Computed values

According to PBEsol on HSE06 geometries, a substitutional osmium impurity at the aluminum site in w-aluminum nitride (charge -2, spin 3/2, about C3v symmetry, nucleus: Os with 4 N at 2.10 to 2.21 Å, part of the defect and with the most spin) has a spin density integrated over the atom's Voronoi cell of 1.781 electrons.